DFT results

| Crystal | Space group | Functional | Remark | Result |
|---|---|---|---|---|
| tantalum nitride (100) (Fm-3m) covered by Zr5Si3(10-10) (P6_3/mcm) | - | r²SCAN+rVV10 | - | separation work 3.21 J/m²; shortest film–substrate distance 2.17 Å; contact potential difference 0.579 eV |
| Ge/GaAs0.3125P0.625Sb0.0625 on Ge(110) | - | HSE06 with spin–orbit coupling | this method failed a lab check: barrier for electrons | E_c(second layer) - E_c(first layer) 0.184 eV |
| sodium chloride (110) (Fm-3m) covered by lanthanum aluminate (10-14) (R-3c), coincidence cell 2 | - | r²SCAN+rVV10 | - | separation work 1.03 J/m²; shortest film–substrate distance 2.30 Å; interface dipole barrier -0.0509 eV |
| In0.625Al0.375As0.875P0.125/InxAl1−xAs (x = 0.375) interface, (001) orientation, at the in-plane lattice constant of InP | - | HSE06 with spin–orbit coupling | - | E_c(second layer) - E_c(first layer) 0.299 eV; E_v(first layer) - E_v(second layer) 0.0529 eV; computed E_g(first layer) 1.26 eV; computed E_g(second layer) 1.61 eV |
| P63/mmc Be(0001) on I4/mmm Ca4Bi2O(001) | - | r²SCAN+rVV10 with HSE06 band edges | this method failed a lab check: a barrier's change between two metals on one substrate | φ_Bn 0.765 eV; φ_Bp 0.158 eV |
| Nb4N5(100) (I4/m) covered by indium(110) (I4/mmm), coincidence cell 4 | - | r²SCAN+rVV10 | - | separation work 1.33 J/m²; shortest film–substrate distance 2.39 Å; contact potential difference 0.898 eV |
| hafnium titanium nitride Hf2Ti2N3 | C2/m | DFT-PBEsol | - | bulk modulus K 231 GPa |
| cobalt aluminide (100) (Pm-3m) covered by zirconium nitride (100) (Fm-3m) | - | r²SCAN+rVV10 | - | separation work 3.80 J/m²; shortest film–substrate distance 2.00 Å; contact potential difference -2.16 eV |